Simulation summary

HISS predicts that an O vacancy near the interface of GeO2 on Ge(001) (0.8 Å into the Ge from interface 2, at a site bonded to 2 Ge) (remark: one site in one model; one charge is only metastable; not converged with the cell's size; the same calculation in HSE06 missed its lab check) has a transition level above valence band of Ge (0/-1) of 1.12 eV and a transition level above valence band of Ge (-1/-2) of 1.24 eV.